Crystal, Space group, System, Theory, V/N [A^3/atom]
InB3P3As, No. 8, +1% isotropic strain within the (001) plane, PBEsol, 15.3
SnTaS2Te2, No. 156, -, r2SCAN+D3(BJ), 25.4